DFT results

tetragonal ordered In<sub>0.5</sub>Ga<sub>0.125</sub>Al<sub>0.375</sub>P (I-4m2) was studied in DFT-PBEsol, where its formation energy equals -0.36 eV per atom.